Simulation summary

Sn2Cu (space group C2/c)
functional: optB86b-vdW
calculated band gap: 0.00 eV

tetragonal MgCdHgTe$_3$ (space group P-4m2, tetragonal)
functional: DFT-LDA
calculated band gap: 0.57 eV